Calculated properties

crystal & symmetry & system & theory & remark & surface energy [J m⁻²] & experiment \\
\hline
tantalum telluride Ta$_2$Te$_3$ & C2/m, No. 12 & (2 0 -1) surface plane & r2SCAN+rVV10 & - & 0.19 & - \\
(1 0 -2)-oriented Si$_2$TeS surface & Pm, No. 6 & - & r2SCAN+rVV10 & - & 0.33 & - \\
Fe-Co compound FeCo$_5$ & P-3m1, No. 164 & (10-11) surface plane & DFT-r2SCAN & - & 2.74 & - \\
(1 2 3)-oriented Cu$_2$BeGeSe$_4$ surface & I-4, No. 82 & - & DFT-r2SCAN & may be polar & 0.53 & - \\
lanthanum nickel carbide LaNiC$_2$ & Amm2, No. 38 & (1 1 1) surface plane, nonmagnetic calculation & DFT-r2SCAN & - & 1.16 & - \\
(20-21)-oriented 4H-SiC surface & - & - & DFT-r2SCAN & may be polar & 3.45 & SiC (hexagonal, P63mc): mean surface energy = 3 J/m² \\
(1 0 0)-oriented fcc La surface & - & - & DFT-r2SCAN & - & 0.72 & - \\
(0 0 1)-oriented GeAs$_4$O$_{12}$ surface & Pbcn, No. 60 & - & DFT-r2SCAN & - & 0.58 & - \\
(1 1 2)-oriented Cd$_2$TeS surface & P-4m2, No. 115 & - & r2SCAN+rVV10 & - & 0.40 & - \\
(1 0 0)-oriented Tb$_4$O$_4$S$_3$ surface & Amm2, No. 38 & - & DFT-r2SCAN & - & 1.10 & - \\
(1 0 2)-oriented orthorhombic Ni$_3$Sn$_2$ surface & - & nonmagnetic calculation & DFT-r2SCAN & - & 1.44 & - \\
(1 1 0)-oriented HfTeO$_5$ surface & C2/c, No. 15 & - & DFT-r2SCAN & may be polar & 1.40 & - \\
silver zinc aluminum telluride AgZn$_2$AlTe$_4$ & I-4, No. 82 & (1 0 2) surface plane & DFT-r2SCAN & - & 0.32 & - \\
Pr-Pt-Al compound Pr$_2$Pt$_4$Al$_3$ & Cmce, No. 64 & (0 4 1) surface plane & DFT-r2SCAN & - & 1.33 & - \\
Y-Cu-In compound YCu$_4$In & F-43m, No. 216 & (2 1 1) surface plane & DFT-r2SCAN & - & 1.59 & - \\
Sc-Hf-Co compound ScHf$_3$Co$_8$ & R3m, No. 160 & (02-21) surface plane & DFT-r2SCAN & - & 2.54 & - \\
Tm5Rh4Ge10 & P4/mbm & (101) surface & DFT-r2SCAN & - & 1.46 & - \\
gallium aluminum oxide GaAl$_7$O$_{12}$ & R-3, No. 148 & (10-11) surface plane & DFT-r2SCAN & - & 1.84 & - \\
lithium cadmium oxide Li$_2$CdO$_2$ & P-3m1, No. 164 & (10-12) surface plane & DFT-r2SCAN & - & 0.86 & - \\
potassium tantalum tungsten oxide KTaWO$_6$ & Ima2, No. 46 & (0 1 0) surface plane & DFT-r2SCAN & - & 0.92 & - \\
(3 2 1)-oriented CsCl-type ThBi surface & - & - & DFT-r2SCAN & - & 0.73 & - \\
(1 0 0)-oriented orthorhombic GdScO$_3$ surface & - & - & DFT-r2SCAN & - & 1.37 & - \\
(1 0 0)-oriented chalcopyrite-type ZnSnP$_2$ surface & - & - & r2SCAN+rVV10 & - & 0.97 & - \\
(1 1 0)-oriented Ga$_4$Sb$_3$P surface & P-43m, No. 215 & - & r2SCAN+rVV10 & - & 0.70 & - \\